Computed values

## amorphous SiO$_2$ film surface with an areal OH density of 4.1/nm², tris(acetylacetonato)ruthenium adsorbed on a full inhibitor layer of bis(dimethylamino)dimethylsilane (bound by SiMe2(NMe2)2 + H* → SiC4H12N* + C2H7N; 2.1 per nm²), 1.45 nm² supercell
transition-state theory on HSE06-D3(BJ)//r2SCAN+rVV10 results
remark: not checked against measurements; crowded by its periodic images; one patch of a glass that a learned potential made; the slab has a lower form; with estimated vibrations
Arrhenius E$_a$ for molecular desorption at 250 °C: 0.83 eV
log10 of the rate coefficient for molecular desorption in s⁻¹ at 150 °C: 9.4
log10 of the rate coefficient for molecular desorption in s⁻¹ at 250 °C: 11.3
log10 of the rate coefficient for molecular desorption in s⁻¹ at 350 °C: 12.6